Formula  Symmetry  System  Functional  Remark  Result
Ni3RuGeSi  #31  -  DFT (PBEsol)  doubtful  average DOS within approximately ±0.4 eV of the Fermi level 0.582 states/eV per atom
Ti4GeSi7  #5  -  DFT (PBE)  -  average DOS within approximately ±0.4 eV of the Fermi level 0.364 states/eV per atom
HfB2  #65  -  DFT (PBE)  -  average DOS within approximately ±0.4 eV of the Fermi level 0.092 states/eV per atom; direction-averaged Drude plasma frequency 4.701 eV; mean ρ_0 × λ over crystal directions 21.75 10⁻¹⁶ Ω m²
PtPd3Ge2Si2  Pm  Sn substituting for Ge (site 1 of 2), 25% Sn  DFT-LDA  -  average DOS within approximately ±0.4 eV of the Fermi level 0.282 states/eV per atom
epsilon-Ti2N  #136  neutral missing N atom, 24-atom cell  DFT (PBEsol)  -  average DOS within approximately ±0.4 eV of the Fermi level 0.616 states/eV per atom
Co3Ni2Cu3Al8  #25  -  DFT (PBEsol)  -  average DOS within approximately ±0.4 eV of the Fermi level 0.388 states/eV per atom; spin polarization near the Fermi level 3.71 %; maximum local spin moment 0.425 Bohr magnetons
epsilon-Ag3Sn  -  neutral Ag-on-Sn antisite defect, 32-atom cell  DFT (PBE)  -  average DOS within approximately ±0.4 eV of the Fermi level 0.283 states/eV per atom
MoCoAl10  #148  -  DFT-LDA  -  average DOS within approximately ±0.4 eV of the Fermi level 0.453 states/eV per atom
WMoN2  P63/mmc  -  revPBE  doubtful: the average over energy may be far from the value at the Fermi level itself, and can even change the other way  average DOS within approximately ±0.4 eV of the Fermi level 0.386 states/eV per atom
Co3NiSi8  #221  Si-site As, 6.25% As  DFT-LDA  -  average DOS within approximately ±0.4 eV of the Fermi level 0.243 states/eV per atom
CSi7  #115  Si-site Mg (site 2 of 4), 1 in 28  PW91  doubtful  average DOS within approximately ±0.4 eV of the Fermi level 0.133 states/eV per atom
Pt3Pd2  #12  Pd-site Ni, 1 in 12  DFT (PBEsol)  doubtful  average DOS within approximately ±0.4 eV of the Fermi level 1.523 states/eV per atom
RhCuAl2  #123  neutral missing Al atom, 32-atom cell  DFT (PBE)  -  average DOS within approximately ±0.4 eV of the Fermi level 0.340 states/eV per atom
Hf6ZrMoN4  #44  -  DFT-LDA  -  average DOS within approximately ±0.4 eV of the Fermi level 0.486 states/eV per atom
Ta2Mo2SSe7  P3m1  neutral Mo vacancy (site 2 of 2), 36-atom cell  PBE+D3(BJ)  -  average DOS within approximately ±0.4 eV of the Fermi level 0.615 states/eV per atom
Ga3N2P  #186  N-site C (site 1 of 2), 25% C  WC  -  average DOS within approximately ±0.4 eV of the Fermi level 0.125 states/eV per atom
Y2AlSi2  #12  -  r2SCAN+SOC  -  average DOS within approximately ±0.4 eV of the Fermi level 0.396 states/eV per atom
TaMoSe4  P-6m2  As substituting for Se (next to 3 Ta), 1 in 16  r2SCAN+rVV10  -  average DOS within approximately ±0.4 eV of the Fermi level 0.362 states/eV per atom
TiFe  #221  -  DFT (PBEsol)  -  average DOS within approximately ±0.4 eV of the Fermi level 0.402 states/eV per atom
MnPtPd2Ni4  P4mm  -  r2SCAN meta-GGA  -  average DOS within approximately ±0.4 eV of the Fermi level 0.929 states/eV per atom; spin polarization near the Fermi level -58.09 %; maximum local spin moment 3.799 Bohr magnetons
TaNbMo4P6  #8  P-site As (site 2 of 3), 1 in 12  r2SCAN meta-GGA  -  average DOS within approximately ±0.4 eV of the Fermi level 0.425 states/eV per atom
HfZrSe3Te  #6  -  DFT (PBE)  -  average DOS within approximately ±0.4 eV of the Fermi level 0.136 states/eV per atom
WC-type TaN  -  Ta-site Hf, 1 in 18  r2SCAN meta-GGA  doubtful  average DOS within approximately ±0.4 eV of the Fermi level 0.124 states/eV per atom
Al4HfZrC5  #160  neutral missing C atom (site 1 of 5), 33-atom cell  TPSS  -  average DOS within approximately ±0.4 eV of the Fermi level 0.141 states/eV per atom
Mg14SnSb  #38  -  DFT-LDA  doubtful  average DOS within approximately ±0.4 eV of the Fermi level 0.371 states/eV per atom
β-tin-type InSb  I-4m2  Hg substituting for In, under -1% of biaxial strain in the (001) plane, 25% Hg  DFT-LDA  -  average DOS within approximately ±0.4 eV of the Fermi level 0.431 states/eV per atom
Be2GaTi3  #164  -  r2SCAN meta-GGA  -  average DOS within approximately ±0.4 eV of the Fermi level 0.620 states/eV per atom; ΔH_mix relative to BeTi (Pm-3m) and GaTi (Pm-3m) -0.550 meV per atom
Cu6GaSn  #187  -  WC  -  average DOS within approximately ±0.4 eV of the Fermi level 0.306 states/eV per atom
YScCo4B4  P4/mmm  neutral Sc vacancy, 40-atom cell  DFT (PBE)  -  average DOS within approximately ±0.4 eV of the Fermi level 0.462 states/eV per atom
hexagonal FeTe  #194  (11-20) surface plane, 8.0 Å film  DFT (PBEsol)  -  average DOS within approximately ±0.4 eV of the Fermi level 1.159 states/eV per atom; spin polarization near the Fermi level -39.02 %; maximum local spin moment 1.653 Bohr magnetons
Pb3Si3N8  #5  -  DFT (PBEsol)  -  average DOS within approximately ±0.4 eV of the Fermi level 0.050 states/eV per atom
SrTiSi2  #26  -  DFT (PBEsol)  -  average DOS within approximately ±0.4 eV of the Fermi level 0.809 states/eV per atom